Simulation summary

Compound; Symmetry; Case; experiment; Theory; Remark; Result
KCr3O8; C2/m; +2% uniaxial strain along [001], other dimensions held; -; DFT-PBE; doubtful; mh* (harmonic average over directions) 2.601 m₀
In₂ZnSe₄; Aem2; -; -; DFT-PBE; doubtful; mh* (harmonic average over directions) 0.269 m₀
zinc-blende CuI; -; -0.75% biaxial strain in the (111) plane; unstrained CuI (γ, F-43m): hole mass = 1.4 m_e; DFT-r2SCAN; -; "mh* (harmonic average over directions) 0.489 m₀; total energy per atom referenced to zero strain 0.801 meV per atom; average in-plane normal stress (+ tensile, − compressive) -0.589 GPa"
TaNbS5; P1; -; -; DFT-r2SCAN; -; mh* (harmonic average over directions) 1.770 m₀
ordered Ga₀.₄Al₀.₆As; R3m; -; -; r²SCAN+D3(BJ); -; mh* (harmonic average over directions) 0.203 m₀
TlPO₃; P-42₁c; -0.5% uniaxial strain along [001]; -; DFT-PBEsol; -; "mh* (harmonic average over directions) 1.276 m₀; total energy per atom referenced to zero strain 0.075 meV per atom; longitudinal stress in uniaxial tension (+) or compression (−) -0.093 GPa"
La₂MnSe₂Te₂; -; 2D sheet; -; vdW-DF2; -; "mh* (harmonic average over directions) 0.528 m₀; largest on-site spin moment 4.620 Bohr magnetons"
Cd5HgS5Se; P3m1; at 0.5 GPa; -; DFT-r2SCAN; -; mh* (harmonic average over directions) 0.351 m₀
AlGa₅N₆; R3; +0.5% uniaxial strain along [0001]; -; PBEsol+D3(BJ); -; mh* (harmonic average over directions) 0.534 m₀
Ag₃Li₃Cl₅Br; P3m1; -; -; DFT-PBEsol; doubtful; mh* (harmonic average over directions) 0.887 m₀
ordered InSe₀.₇₅S₀.₂₅; P3m1; -; -; PBE+D3(BJ); -; "mh* (harmonic average over directions) 0.153 m₀; GH 14.51 GPa; VRH Young's modulus 37.01 GPa; elastic stiffness coefficient c11 64.66 GPa; elastic stiffness coefficient c12 21.38 GPa"
rhombohedral Al₄C₃; R-3m; +4.5% biaxial strain in the (0001) plane, other dimensions held; -; DFT-PBE; -; "mh* (harmonic average over directions) 0.629 m₀; total energy per atom referenced to zero strain 56.39 meV per atom; average in-plane normal stress (+ tensile, − compressive) 15.51 GPa"
Ti₃SrBa₂O₉; Cmmm; at 10 GPa; -; DFT-PBE; doubtful; mh* (harmonic average over directions) 1.091 m₀
WSSe; Cm; +3% uniaxial strain along [010]; -; PBE+D3(BJ); -; "mh* (harmonic average over directions) 0.686 m₀; total energy per atom referenced to zero strain 10.17 meV per atom; longitudinal stress in uniaxial tension (+) or compression (−) 5.610 GPa"
ordered GaSe₀.₅S₀.₅; -; 2D sheet; -; DFT-r2SCAN; -; mh* (harmonic average over directions) 2.683 m₀
SnCdO₃; R32; -; -; DFT-r2SCAN; doubtful; mh* (harmonic average over directions) 1.667 m₀